First-principles data

monoclinic TaNbTiVO<sub>8</sub> in Cm by rev-vdW-DF2 (remark: doubtful: it includes the strain energy of another functional's geometry) -> alloy formation enthalpy from the Cm parent compounds Nb<sub>2</sub>TiVO<sub>8</sub> and Ta<sub>2</sub>TiVO<sub>8</sub> 0.473 meV/atom